First-principles data

a-SiO<sub>2</sub> with a surface OH coverage of 4.1 per nm², MoCl5 adsorbed on a full inhibitor layer of (3-aminopropyl)triethoxysilane (bound by APTES + H* → SiC7H18NO2* + C2H6O; 1.4 per nm²), less one molecule per cell,, 1.45 nm² surface unit cell, gas-phase pressure of 10 Pa / transition-state theory on rev-vdW-DF2//r²SCAN+rVV10 (remark: not checked against measurements; one patch of a glass that a learned potential made; the slab has a lower form; with estimated vibrations) / log10 of the equilibrium fractional coverage by the intact molecule, ignoring reactions (400 °C) -4.4